DFT results

At the DFT-HSE06 level, a neutral titanium monovacancy (V_Ti) in Hf₃Ti₂Ge₃ (space group P6₃/mcm) (32-site supercell, all Δμ = 0 relative to the elemental phases) (remark: doubtful: it includes the strain energy of another functional's geometry) shows a formation energy of 2.82 eV.